At the RPBE on rescaled r2SCAN geometries level, O_i diffusion in elemental silver (Fm-3m, No. 225) (remark: the same calculation in r2SCAN missed its lab check on diffusivities) shows a classical energy barrier to three-dimensional migration (no ZPE) of 0.41 eV and a migration energy Em for three-dimensional diffusion including r2SCAN ZPE of 0.40 eV.
At the PBEsol on rescaled r2SCAN geometries level, C_i diffusion in metallic rhodium (Fm-3m, No. 225) (remark: the same calculation in r2SCAN missed its lab check on diffusivities) shows a classical energy barrier to three-dimensional migration (no ZPE) of 1.85 eV and a migration energy Em for three-dimensional diffusion including r2SCAN ZPE of 1.84 eV.
According to PBEsol on rescaled r2SCAN geometries, H_i diffusion in purple gold (Fm-3m, No. 225) (remark: not checked against measurements) has a classical energy barrier to three-dimensional migration (no ZPE) of 0.10 eV and a migration energy Em for three-dimensional diffusion including r2SCAN ZPE of 0.05 eV.
According to r2SCAN+rVV10 on rescaled r2SCAN geometries, F_i diffusion in tantalum heminitride (P-31m, No. 162) (remark: not checked against measurements; reaching this path from the most stable site may cost more) has a classical energy barrier to three-dimensional migration (no ZPE) of 1.25 eV and a migration energy Em for three-dimensional diffusion including r2SCAN ZPE of 1.23 eV.